Computed values

Formula, System, Method, Remark, Number of contacts per unit area between film Zn and electrode N atoms [per nm²], Shortest distance from a film zinc atom to an electrode nitrogen atom [angstrom], ⟨d⟩ of Zn(film)–N(electrode) contacts [angstrom], Number of contacts per unit area between film Mg and electrode N atoms [per nm²], Shortest distance from a film magnesium atom to an electrode nitrogen atom [angstrom], ⟨d⟩ of Mg(film)–N(electrode) contacts [angstrom]
shorted thin-film capacitor of wurtzite-structured Zn0.67Mg0.33O(0001) with N-terminated VN(111) as top and bottom electrodes, "8-cation-layer film, minority cations ordered in zigzag chains, rocksalt VN electrodes strained to the film lattice, monodomain with sharp interfaces, at the contact where P points toward the electrode", r2SCAN+rVV10, not checked against measurements; an electrode reconstructed, 7.3, 2.04, 2.14, 7.3, 2.25, 2.28